Simulation summary

Ga3AlN3Sb in No. 156 | optB86b-vdW | average DOS within approximately ±0.2 eV of the Fermi level 0.154 states/eV per atom
VTa3Nb2C6 in No. 156 | MACE-MPA-0 (machine-learned potential) | VRH shear modulus G 195.9 GPa | isotropic Young's modulus in the Voigt–Reuss–Hill (VRH) scheme 493.0 GPa | C11 595.0 GPa | C12 199.7 GPa | C13 231.6 GPa | C33 541.6 GPa
ScInS2 in No. 160 | PET-OMAD-S (machine-learned potential) | ΔE_f -1.35 eV atom⁻¹
Mg3Sc3Cu2 in P-62m | PET-OMat-S (machine-learned potential) | min. optical phonon freq. at Γ (imag. as negative) 67.54 cm-1